First-principles data

Q: What does vdW-DF2 give for RbKPdBr4 [Pmmm, orthorhombic] (at a pressure of 3 GPa) (remark: without LO-TO splitting)?
A: The top optical phonon is 224 cm⁻¹.

Q: What does DFT (PBEsol) give for Sc2RuSn [P4/mmm, tetragonal]?
A: The volume is 19 Å³ per atom.

Task: estimate the DFT (PBEsol) result for BeCu2Br4 [I-42m, tetragonal] (remark: without LO-TO splitting).
Answer: top optical phonon 478 cm⁻¹

Q: What does HSE12 give for LaPt2Ge2 [I4/mmm, tetragonal] (lattice fixed to that of LaFe2Ge2)?
A: The calculated band gap is 0.0 eV.
In experiments on unstrained LaPt2Ge2 (P21/c), the band gap is 0 eV (a metal, no gap).

Q: What does hybrid DFT (HSE06) give for HfNi5 [F-43m]?
A: The lowest optical phonon at the zone centre (negative if imaginary) is 122.6 cm⁻¹.

Q: What does DFT (PBEsol) give for WRh4 [I4/mmm, tetragonal]?
A: The volume is 14 Å³ per atom.

Task: estimate the DFT (PBEsol) result for Mg2Zn3Se3S2 [Cm, monoclinic].
Answer: mean electronic relative permittivity 5.825 and long-wavelength refractive index (mean over directions) 2.414

Task: estimate the DFT (PBEsol) result for Ag2HgZrSTe3 [Cm, monoclinic].
Answer: lowest optical phonon at the zone centre (negative if imaginary) 21.76 cm⁻¹

Q: What does SCAN give for BeCd4Se5 [I-4, tetragonal] (remark: doubtful: it includes the strain energy of another functional's geometry)?
A: The energy of formation is -0.7 eV per atom.

Q: What does DFT (r2SCAN) give for LaCu2Zn2 [I4/mmm, tetragonal] (ε_biax = +2% in the (110) plane)?
A: The lowest optical phonon at the zone centre (negative if imaginary) is 88.17 cm⁻¹.

Q: What does SevenNet-0+D3(BJ) (machine-learned potential) give for CuSiO3 [Pmma, orthorhombic] (ε_biax = +0.5% in the (001) plane) (remark: not the ground state)?
A: The energy relative to the unstrained cell is 0.254 meV/atom and the mean in-plane stress, positive in tension is 0.710 GPa.

Task: estimate the rMS-RPBEl result for La2IrRh [Fm-3m] (remark: doubtful).
Answer: mean Fermi velocity 3.593 10⁵ m/s

Task: estimate the DFT (PBEsol) result for Na3TeF [Pm-3m, cubic] (uniaxial ε_[111] = +3.6%, ε⊥ = 0) (remark: without LO-TO splitting).
Answer: top optical phonon 216 cm⁻¹

Task: estimate the SOGGA11 result for Hg2SeTe [Pmmn, orthorhombic] (remark: doubtful).
Answer: density of states within about 0.2 eV of the Fermi level 0.433 states/eV per atom

Q: What does SevenNet-l3i5 (machine-learned potential) give for Co3Si [Pm-3m, cubic] (ε_biax = +0.75% in the (111) plane)?
A: The lowest optical phonon at the zone centre (negative if imaginary) is 155.2 cm⁻¹.

Q: What does DFT (PBEsol) give for RuAgBi2O6 [R3, rhombohedral]?
A: The density of states within about 0.2 eV of the Fermi level is 0.521 states/eV per atom, the spin polarisation near the Fermi level is -14.95 %, the shear modulus (Hill average) is 21.65 GPa, the Young's modulus (Hill average) is 59.42 GPa, the elastic constant C11 is 160.2 GPa and the elastic constant C12 is 127.0 GPa.